Computed values

reaction Ru(EtCp)2* + O* → Ru(EtCp)* + cyclo[C(CH2CH3)(O)CHCHCHCH]* on Ru(0001) | rev-vdW-DF2 (remark: this method missed its lab check; the path may rise further; only an estimate, as no saddle converged) | activation energy relative to the separately adsorbed reactants: 1.16 eV
reaction Ir(acac)3* + H* → Ir(acac)2* + Hacac* on Ir(111), Hacac: acetylacetone (enol), acac: acetylacetonate | rev-vdW-DF2 (remark: this method missed its lab check; the barrier may be far too high, as the path may not begin at the reactant's lowest pose; only an estimate, as no saddle converged) | activation energy relative to the separately adsorbed reactants: 1.44 eV
surface step Ta(C2H5)Br4* + H* ⟶ TaBr4* + C2H6* on Al3Ta(110) terminated by Al | optB88-vdW//rev-vdW-DF2 (remark: the same calculation in rev-vdW-DF2 missed its lab check; a lower minimum lies just before the saddle) | activation energy relative to the separately adsorbed reactants: 0.30 eV
the reaction Nb(CH3)* + H* → Nb* + CH4* on Si-terminated NbSi2(10-12) | optB88-vdW//rev-vdW-DF2 (remark: the same calculation in rev-vdW-DF2 missed its lab check; the surface itself rearranges; the saddle is only one stage's, and another may be higher; DFT didn't follow the whole path) | activation energy relative to the separately adsorbed reactants: 0.83 eV
H2O(a) + O(a) → 2 OH(a) step on the IrAl(110) slab with both Al and Ir in the terminating layer | r2SCAN+rVV10//rev-vdW-DF2 (remark: the same calculation in rev-vdW-DF2 missed its lab check) | activation energy relative to the separately adsorbed reactants: 0.31 eV
the reaction NH2* + O* → NH* + OH* on Al/Sc-terminated Al3Sc(111) | r2SCAN+rVV10//rev-vdW-DF2 (remark: the same calculation in rev-vdW-DF2 missed its lab check) | activation energy relative to the separately adsorbed reactants: 1.03 eV
Langmuir–Hinshelwood step Al(CH3)3Cl* + MoCl4* → Al(CH3)2Cl* + Mo(CH3)Cl4* on Mo(321) | r2SCAN+rVV10//rev-vdW-DF2 (remark: the same calculation in rev-vdW-DF2 missed its lab check; the barrier may be far too high, as the path may not begin at the reactant's lowest pose; only an estimate, as no saddle converged; further bonds break past the saddle) | activation energy relative to the separately adsorbed reactants: 1.46 eV
Langmuir–Hinshelwood step HCl* + O* → OH* + Cl* on Si-terminated NiSi2(111) | rev-vdW-DF2 (remark: this method missed its lab check; the path may rise further; only an estimate, as no saddle converged) | activation energy relative to the separately adsorbed reactants: 0.06 eV
reaction Ti(N(CH3)2)2Cl2* + Al(N(CH3)2)2* → Al(N(CH3)2)2Cl* + Ti(N(CH3)2)2Cl* on Al-terminated Al3Ti(110) | rev-vdW-DF2 (remark: this method missed its lab check) | activation energy relative to the separately adsorbed reactants: 0.94 eV
the reaction Al(N(CH3)2)3* + RuCl4* → Al(N(CH3)2)3Cl* + RuCl3* on Al-terminated RuAl(100) | RPBE//rev-vdW-DF2 (remark: the barrier may be too low, as DFT didn't follow the whole path; a lower minimum lies just before the saddle; only an estimate, as no saddle converged) | activation energy relative to the separately adsorbed reactants: 0.42 eV
the reaction NH2* + O* → NH* + OH* on Co/Si-terminated CoSi2(110) | rev-vdW-DF2 (remark: this method missed its lab check; the top lies below the separated reactants or products) | activation energy relative to the separately adsorbed reactants: 0.65 eV
reaction Ru(EtCp)* + H* → Ru* + EtCpH* on Ru/Si-terminated CsCl-type RuSi(110), EtCpH: 1-ethylcyclopentadiene | r2SCAN+rVV10//rev-vdW-DF2 (remark: the same calculation in rev-vdW-DF2 missed its lab check; the saddle has no imaginary mode on a rigid slab; close to its periodic image, so may depend on the cell's size; the saddle is only one stage's, and another may be higher; the barrier may be too low, as DFT didn't follow the whole path; DFT didn't follow the whole path) | activation energy relative to the separately adsorbed reactants: 2.73 eV
RhCl(CO)2(ad) + H(ad) → Rh(CO)2(ad) + HCl(ad) on RhSi(011) (MnP prototype, Si termination, b < a < c) | r2SCAN+rVV10//rev-vdW-DF2 (remark: the same calculation in rev-vdW-DF2 missed its lab check) | activation energy relative to the separately adsorbed reactants: 1.59 eV
Langmuir–Hinshelwood step TiHF3* + H* → TiF3* + H2* on the Al-terminated (110) face of γ-TiAl | RPBE//rev-vdW-DF2 (remark: the saddle is only one stage's, and another may be higher; DFT didn't follow the whole path) | activation energy relative to the separately adsorbed reactants: 1.26 eV
step *Rh(acac)3 + *O → *Rh(CH3C(O)CHC(CH2)O)(acac)2 + *OH on the (211) facet of rhodium, acac: acetylacetonate | rev-vdW-DF2 (remark: this method missed its lab check) | activation energy relative to the separately adsorbed reactants: 1.08 eV
the reaction TaCl2* + H* → TaCl* + HCl* on Si-terminated TaSi2(10-12) | r2SCAN+rVV10//rev-vdW-DF2 (remark: the same calculation in rev-vdW-DF2 missed its lab check) | activation energy relative to the separately adsorbed reactants: 1.64 eV
reaction Ti(N(CH3)2)N* + H* → TiN* + HN(CH3)2* on N/Ti-terminated TiN(100) | RPBE//rev-vdW-DF2 (remark: the saddle is only one stage's, and another may be higher; DFT didn't follow the whole path) | activation energy relative to the separately adsorbed reactants: 0.98 eV
reaction Cu(Me-amd)* + O* → Cu(CH3NC(CH3)NCH2)* + OH* on Cu(111), Me-amd: N,N'-dimethylacetamidinate | RPBE//rev-vdW-DF2 | activation energy relative to the separately adsorbed reactants: 0.76 eV
surface reaction CoCl2(ads) + H(ads) → CoCl(ads) + HCl(ads) on Co/Si-terminated CoSi(100) | RPBE//rev-vdW-DF2 | activation energy relative to the separately adsorbed reactants: 1.41 eV
reaction Ni(iPr-amd)2* + H* → Ni(iPr-amd)* + HiPr-amd* on Ni/Si-terminated NiSi(111), HiPr-amd: N,N'-diisopropylacetamidine, iPr-amd: N,N'-diisopropylacetamidinate | r2SCAN+rVV10//rev-vdW-DF2 (remark: the same calculation in rev-vdW-DF2 missed its lab check; the path may rise further; the barrier may be far too high, as the path may not begin at the reactant's lowest pose; only an estimate, as no saddle converged) | activation energy relative to the separately adsorbed reactants: 1.72 eV
CH3C(O)CHC(CH2)O* + O* → CH2C(O)CHC(CH2)O* + OH* step on the (111) surface of Ni | rev-vdW-DF2 (remark: this method missed its lab check; the barrier may be too low, as DFT didn't follow the whole path) | activation energy relative to the separately adsorbed reactants: 0.99 eV
reaction TiBr* + H* → Ti* + HBr* on Si-terminated C54-TiSi2(111) | rev-vdW-DF2 (remark: this method missed its lab check; the top lies below the separated reactants or products) | activation energy relative to the separately adsorbed reactants: 2.18 eV
surface reaction Zn(C2H5)(ads) + H(ads) → Zn(ads) + C2H6(ads) on Co(0001) | rev-vdW-DF2 (remark: this method missed its lab check) | activation energy relative to the separately adsorbed reactants: 1.53 eV
Langmuir–Hinshelwood step H2* + I* → HI* + H* on Si-terminated Mo3Si(110) | RPBE//rev-vdW-DF2 (remark: the top lies below the separated reactants or products) | activation energy relative to the separately adsorbed reactants: 1.11 eV